[DFT-r2SCAN] calcium digermanide (CaGe₂) (No. 164): crystal density = 4.46 g/cc, energy relative to the most stable decomposition products = 26 meV/atom, cohesion energy = 3.82 eV/atom, DOS at EF = 0.11 per eV per atom
[DFT-r2SCAN] MgBe2Ti4N6 (R3m): volume = 8.8 Å^3/atom
[DFT-r2SCAN] Er₁₀Bi₂Pt₂Sn₇Ge₃O₄₂ (No. 12): volume = 12.2 Å^3/atom
[DFT-r2SCAN] RaPbDyTaO₆ (No. 14), temperature: 300: c-axis phonon thermal conductivity κph at T = 300 K (Boltzmann transport equation, r²SCAN meta-GGA) = 1.24 W m-1 K-1
[HSE06+D3] Mg₂As₂Te₂S₃ (No. 164): volume = 20.8 Å^3/atom
[DFT-r2SCAN] Ti2Nb (P-3m1): largest site-resolved magnetic moment = 0.65 μ_B, volume magnetization μ0M = 0.00 T, magnitude of the spin polarization at the Fermi level = 0.00 %, min(E_non-FM) − EFM = -5 meV per magnetic atom
[DFT-r2SCAN] La₄YCu (No. 63): crystal density = 5.98 g/cc, cohesion energy = 4.01 eV/atom, DOS at EF = 0.955 per eV per atom
[DFT-r2SCAN] ZnAlGeN₃ (No. 21): volume = 11.0 Å^3/atom
[AMSET without the carriers' screening of phonons (r2SCAN's bands fitted to HSE06's, with spin-orbit coupling)] Sc2Te3 (Fddd), temperature: 600, bands: hse06, carriers: holes, doping: 19: S (AMSET, p = 10¹⁹ cm⁻³, T = 600 K) = 264 μV/K, AMSET-calculated p-type power factor maximized over carrier concentration at 600 K = 10.6 μW/(cm K²), p-type PF_max (AMSET, best axis, 600 K) = 10.7 μW/(cm K²), p-type power factor anisotropy at 600 K (AMSET, best-axis peak over worst-axis value at the same doping) = 1.0, peak p-type ZT at 600 K with an assumed lattice thermal conductivity = 0.44
[DFT-r2SCAN] Fe₃Ga₂Te₃ (No. 164): crystal density = 6.12 g/cc, energy relative to the most stable decomposition products = 70 meV/atom, cohesion energy = 3.50 eV/atom, DOS at EF = 0.46 per eV per atom
[DFT-r2SCAN] Pt5P5HS5Cl2 (Cc): modulus of rigidity (G) = 24 GPa, modulus of elasticity in tension = 59 GPa
[r2SCAN+U] YCuO2 (P2/c): four-phonon scattering fraction for heat-carrying modes at 300 K from the Boltzmann transport equation with r2SCAN+U = 14.1 %
[DFT-r2SCAN] ZnAl₂SnSb₄ (No. 82): crystal density = 4.94 g/cc, cohesion energy = 2.93 eV/atom
[DFT-r2SCAN] LiSiC2 (I41/amd): E_form = 0.54 eV/atom
[DFT-r2SCAN] Ca3YCuSi7 (P-6m2): K0 = 76 GPa
[DFT-r2SCAN] Cs₆TlGaSb₄ (No. 2), (010) facet: surface energy σ = 0.17 J/m²
[Boltzmann equation in r2SCAN] ordered Hf₀.₇₅Zr₀.₂₅O₂ (No. 121): ratio of coherence conductivity κc to total lattice thermal conductivity κL at 300 K (BTE with the r2SCAN functional) = 26.00 %, ratio of largest to smallest principal lattice thermal conductivity at 300 K from the phonon Boltzmann equation at the r²SCAN level = 1.14, 300 K lattice thermal conductivity (LTC) in the lowest-κ direction from r2SCAN Boltzmann transport calculations = 2.87 W m-1 K-1, mean ratio of phonon line width to phonon frequency at 300 K (DFT-BTE, r2SCAN) = 7.30 %, average κL (r2SCAN, 300 K) = 3.1 W m-1 K-1
[DFT-r2SCAN] Fe₂NiH (No. 139): largest site-resolved magnetic moment = 2.79 μ_B, volume magnetization μ0M = 1.93 T, magnitude of the spin polarization at the Fermi level = 38 %, min(E_non-FM) − EFM = 46 meV per magnetic atom
[Boltzmann equation in PBEsol] rutile SnO2 (P42/mnm), temperature: 300, grain: 20: mean κL at 300 K (BTE, PBEsol) = 38.25 W m-1 K-1, lowest directional κL at 300 K from the PBEsol phonon Boltzmann transport equation = 32.47 W m-1 K-1, ratio of highest to lowest directional lattice thermal conductivity at 300 K from the Boltzmann transport equation with PBEsol = 1.53, mean relative phonon linewidth at 300 K (BTE, PBEsol) = 0.76 %, relative contribution of phonon coherences to the lattice thermal conductivity at 300 K (BTE, PBEsol) = 0.43 %, orientation-averaged lattice thermal conductivity κ_lat including grain-boundary scattering (d = 20 nm, T = 300 K, PBEsol-BTE) = 10.94 W m-1 K-1 [experimental value: thermal conductivity = 0.295 W/(cm K) (ceramic, 314.6 K, 98 wt% SnO2, bulk density 6.62 g/cm3)]
[DFT-HSE06] Mg₂GeS₄ (No. 74): computed energy band gap = 1.23 eV
[DFT-HSE06] Sn2Ge2SeS3 (Pm): computed direct gap Eg^dir = 1.53 eV, computed Eg^SOC = 1.07 eV
[r2SCAN+rVV10] Na₂Sn₂S₃ (No. 8), (001) facet (remark: may be polar): surface energy σ = 0.32 J/m²
[Boltzmann equation in r2SCAN, with Ta's mass set to 92.9] ScTa3S6 (R32), temperature: 300, mass of: Ta, mass: 92.9: relative coherence contribution to the lattice thermal conductivity at 300 K (BTE, r2SCAN, one element's mass changed) = 0.44 %, four-phonon contribution to the total scattering rate of heat-carrying phonons at 300 K with one element's mass modified (BTE, r2SCAN) = 2.3 %, mean free path Λ50 at which the normalized cumulative κ_lat reaches 0.5 (r²SCAN BTE, one element's mass modified, T = 300 K) = 100.3 nm, a-axis lattice thermal conductivity κ_lat at 300 K with mass substitution on one element (r2SCAN, phonon BTE) = 29.61 W m-1 K-1, r2SCAN lattice thermal conductivity κ_lat in the b direction at 300 K from the Boltzmann transport equation with one element's mass altered = 29.61 W m-1 K-1, κL along c at 300 K (r2SCAN BTE, mass of one atomic species changed) = 10.78 W m-1 K-1
[BSE on r2SCAN] tetrafluorophosphorane (PHF₄) (No. 63): linear dichroism in P K-edge XAS = 1.58 Mb, BSE depth of the lowest-energy P K-edge XAS peak below the CBM = 6.7 eV
[r2SCAN+rVV10] NaAl₂GeAs (No. 156), (011̄1) facet: surface energy σ = 0.64 J/m²
[r2SCAN+rVV10] OsV2S6 (P63/mcm): magnetization M = 0.00 μB per atom
[r2SCAN+rVV10] trifluoramine (NF₃) (No. 197): magnetization M = 0.00 μB per atom
[r2SCAN+rVV10] Cs₃AsTe₄ (No. 62), (021) facet: surface energy σ = 0.27 J/m²
[DFT-r2SCAN] Ca₃YB₈O₁₅N (No. 173): computed energy band gap = 4.52 eV
[r2SCAN+rVV10] PbZrS3 (Pnma): K0 = 82 GPa
[DFT-r2SCAN] CrNi (No. 123), (101) facet: surface energy σ = 2.36 J/m²
[r2SCAN, from the optical spectrum] BaPd (No. 63): Drude plasma energy ħω_p = 1.68 eV